Q: What does r²SCAN give for Te substituting for P in MoP (P3m1) (1 in 18)?
A: The density of states within about 0.4 eV of the Fermi energy is 0.369 states/eV per atom.

Q: What does GGA-PBE give for the (001) facet of scandium orthotantalate (ScTaO4) (C2/m, monoclinic) (film thickness 6.5 Å)?
A: The electron affinity is 2.67 eV.

Q: What does GGA-PBE give for BaCaPb2Ti4O12 (Amm2)?
A: The atomic volume is 13.8 Å^3/atom.

Q: What does GGA-PBE give for LiPdGa2(110) (Fm-3m, cubic) (film thickness 8.8 Å)?
A: The density of states within about 0.2 eV of the Fermi energy is 0.361 states/eV per atom.

Task: estimate the GGA-PBE result for LiMg2 (R32, rhombohedral).
Answer: lattice parameter a 5.461 Å, c 15.10 Å, density ρ 1.420 g/cm³, mean nearest-neighbour (NN) spacing 3.098 Å and min. internuclear distance 3.096 Å

Task: estimate the GGA-PBE result for a thin (11-20)-oriented layer of arsenic (As) (with a thickness of about 10 Å).
Answer: WF 4.74 eV

Task: estimate the GGA-PBE result for lead on the platinum site in MnFePtNi (Pmm2, orthorhombic) (on 1 of 8 sublattice sites).
Answer: density of states within about 0.4 eV of the Fermi energy 0.978 states/eV per atom, spin polarization near E_F -0.16 %, net spin magnetic moment per cell 0.391 Bohr magnetons and maximum local spin moment 3.425 Bohr magnetons

Q: What does rev-vdW-DF2 give for a neutral molybdenum monovacancy in MoVTe4 (P-6m2, hexagonal) (24-atom supercell, referenced to the pure elements)?
A: The energy of formation is 2.95 eV.

Q: What does BLYP+D3 give for Ga substituting for Si (site 1 of 3) in PbSiC2 (P3m1) (11.1% Ga)?
A: The calculated largest gap near E_F is 0.295 eV and the calculated HOMO-LUMO gap is 0.000 eV.

Task: estimate the GGA-PBEsol result for a (0001) film of RhPd2 (about 14 Å thick ({111} on the underlying cubic axes), with Pt for the outermost Pd) (remark: doubtful).
Answer: WF 5.68 eV

Q: What does GGA-PBE give for Si6C3SnGe2(010) (Cm, monoclinic) (film thickness 16.2 Å)?
A: The mean nearest-neighbour (NN) spacing is 2.043 Å, the z_max − z_min of the slab's atomic positions is 15.54 Å and the min. internuclear distance is 1.800 Å.

Task: estimate the GGA-PBE result for gamma-nickel(311) (film thickness 14.5 Å).
Answer: WF 4.25 eV
Experimentally, Ni (Fm-3m) has a work function of 4.91 eV.

Task: estimate the PW91 result for BAlSbAs (P1, triclinic).
Answer: calculated HOMO-LUMO gap 0.120 eV

Q: What does PET-OMAD-S (machine-learned potential) give for V2HfTa2C5 (Immm, orthorhombic)?
A: The formation energy is -0.66 eV per atom.

Task: estimate the GGA-PBEsol result for a sheet of ZnGa2S4.
Answer: ionization energy 5.22 eV

Task: estimate the PBEsol+D3(BJ) result for orthorhombic barium dibromide(001) (film thickness 9.9 Å).
Answer: ionization energy 6.48 eV

Task: estimate the PBE+D3(BJ) result for Sb8S6TeSe5 (Pm, monoclinic).
Answer: formation energy -0.30 eV per atom

Task: estimate the DFT-LDA result for phosphorus on the sulfur site (site 3 of 4) in NbW3S8 (Pmm2, orthorhombic) (on 1 of 16 sublattice sites) (remark: doubtful: it includes the strain energy of another functional's geometry).
Answer: ΔE_sub 2.11 eV

Q: What does bond-order (force field) give for Cd4TeSe3 (P6_3mc, hexagonal)?
A: The mixing energy relative to CdTe and CdSe in the P63mc structure is 1.993 meV per atom.

Task: estimate the r2SCAN+D3(BJ) result for a sheet of ZrTaS2Se2 (Pm) (3 layers) (remark: doubtful).
Answer: WF 5.19 eV

Task: estimate the HSE result for TiSiC2(11-20) (P6_3mc, hexagonal) (film thickness 8.0 Å).
Answer: calculated minimum direct band gap 1.687 eV

Task: estimate the r²SCAN result for a neutral germanium monovacancy in GeSi2N4 (Cc, monoclinic) (cell size N_atoms = 28).
Answer: net spin magnetic moment per cell 4 Bohr magnetons and maximum local spin moment 0.542 Bohr magnetons

Q: What does r²SCAN give for YHf2Zr (Pmm2)?
A: The lattice parameter a is 3.298 Å, the unit-cell parameter b is 5.187 Å and the c is 5.764 Å.

Task: estimate the r²SCAN result for Mg substituting for Al (site 5 of 5) in InAl5N6 (Cm) (1 in 15).
Answer: ΔE_sub 3.13 eV

Q: What does PBE+D3(BJ) give for a 2D sheet of Mo5Se7Te3 (Cm, monoclinic) (2 ML) (remark: doubtful)?
A: The electron affinity is 4.48 eV.

Task: estimate the DFT-LDA result for CdZn4S4Se (Cm, monoclinic).
Answer: calculated largest gap near E_F 0.612 eV and calculated HOMO-LUMO gap 0.612 eV

Q: What does GGA-PBE give for a neutral Ti-on-Co antisite (site 2 of 2) in TiMoCo6 (P-6m2) (24-atom cell)?
A: The density of states within about 0.4 eV of the Fermi energy is 1.047 states/eV per atom, the spin polarization near E_F is -4.02 % and the maximum local spin moment is 0.471 Bohr magnetons.

Q: What does PW91 give for phosphorus on the tellurium site (next to 1 Hf and 2 Pt) in a sheet of HfPtSe3Te (doped with 25% phosphorus)?
A: The density of states within about 0.4 eV of the Fermi energy is 0.176 states/eV per atom.

Task: estimate the DFT-LDA result for a sheet of In4TeSeS2 (Pm) (2 layers).
Answer: calculated minimum direct band gap 0.714 eV

Task: estimate the DFT-LDA result for NbWS3Se (P3m1, trigonal) (remark: doubtful: it includes the strain energy of another functional's geometry).
Answer: formation energy -1.14 eV per atom

Task: estimate the r2SCAN+D3(BJ)-ATM result for a neutral O vacancy (next to 5 Mg and 1 Zn) in Mg5Zn2O7 (C2/m) (56-atom cell, from the pure elements).
Answer: energy of formation 6.62 eV

Q: What does GGA-PBE give for CrZrN2 (P4/mmm, tetragonal) (remark: doubtful: it includes the strain energy of another functional's geometry)?
A: The formation energy is -1.04 eV per atom.